Calculated properties

Al(C$_2$H$_5$)Cl$_2$* on Al/Cu-terminated η2-CuAl(001), Miller indices in the b < c < a setting / r2SCAN+rVV10//rev-vdW-DF2 (remark: the same calculation in rev-vdW-DF2 missed its lab check on binding energies) / ΔG$_{ads}$ (harmonic approximation, 200 °C, 10 Pa): -0.95 eV / ΔG$_{ads}$ (harmonic approximation, 300 °C, 10 Pa): -0.67 eV / ΔG$_{ads}$ (harmonic approximation, 400 °C, 10 Pa): -0.40 eV